Simulation summary

* YSc2Rh in Pnma, #62, (100) slab: learned potential, on a structure that it relaxed and DFT didn't O adsorption energy from a machine-learned potential (geometry optimized with that potential, not DFT) -3.69 eV